Ru2IrO6 (P-3m1) was studied in DFT (PBEsol), where its lowest ω_opt(Γ) (< 0 if imaginary) equals 158.1 cm^-1.
Within PET-MAD-S 1.6 (machine-learned potential), Hf2Au2Al3Ga (Fmmm, No. 69) is found to have a lowest ω_opt(Γ) (< 0 if imaginary) of 65.88 cm^-1.
Al5P3As2 (C2, No. 5) was studied in DFT (PBEsol), where its lowest ω_opt(Γ) (< 0 if imaginary) equals 122.8 cm^-1, its average high-frequency dielectric constant equals 8.809 and its directionally averaged long-wavelength refractive index equals 2.968.
Hf2BiAs (R-3m, No. 166) was studied in PET-MAD-S 1.6 (machine-learned potential), where its lowest ω_opt(Γ) (< 0 if imaginary) equals 93.44 cm^-1.
Nb3Mo2Cu (P4/mmm, No. 123) was studied in DFT (PBEsol), where its lowest ω_opt(Γ) (< 0 if imaginary) equals 86.04 cm^-1.
Within DFT (r2SCAN), NbIr2Co (P4/mmm, No. 123) is found to have a lowest ω_opt(Γ) (< 0 if imaginary) of 125.7 cm^-1.
Ta2W2Co (I4/mmm) was studied in DFT (PBEsol) (remark: not the ground state), where its lowest ω_opt(Γ) (< 0 if imaginary) equals 93.38 cm^-1.
Within HSE06+D3(BJ), C10H2F4O2S (P-1, No. 2) (pressurized to 4 GPa) is found to have a lowest ω_opt(Γ) (< 0 if imaginary) of 69.33 cm^-1.
WNi3 (P63/mmc) was studied in PET-OMat-S (machine-learned potential), where its lowest ω_opt(Γ) (< 0 if imaginary) equals 93.75 cm^-1.
Within DFT (r2SCAN), NbMnAs (P-62m, No. 189) (remark: not the ground state; doubtful) is found to have a lowest ω_opt(Γ) (< 0 if imaginary) of 79.96 cm^-1.
Ca2YS3 (P-3m1) was studied in DFT (PBEsol), where its lowest ω_opt(Γ) (< 0 if imaginary) equals 121.1 cm^-1.
Mg2Zn3STe4 (R3m, No. 160) was studied in PET-MAD-S 1.6 (machine-learned potential), where its lowest ω_opt(Γ) (< 0 if imaginary) equals 24.15 cm^-1.